Calculated properties

transition-state theory on HSE06-D3(BJ)//r²SCAN+rVV10 gives the reaction C6H4N3* + H2O → benzotriazole + OH* at a full inhibitor layer of benzotriazole (bound by benzotriazole + OH* → C6H4N3* + H2O; 4.2 per nm²) on amorphous HfO2 with 6.7 OH per nm² (1.19 nm² cell, gas at 10 Pa) (remark: r2SCAN+rVV10 missed its lab check on layers' densities and losses; one patch of a glass that a learned potential made; the loss may only thin the layer) a log10 of the net turnover frequency in s⁻¹ at 150 °C, neglecting competing reactions of 3.1, a log10 of the net turnover frequency in s⁻¹ at 250 °C, neglecting competing reactions of 3.6, a log10 of the net turnover frequency in s⁻¹ at 350 °C, neglecting competing reactions of 4.0 and a log10 of the net turnover frequency in s⁻¹ at 450 °C, neglecting competing reactions of 4.1.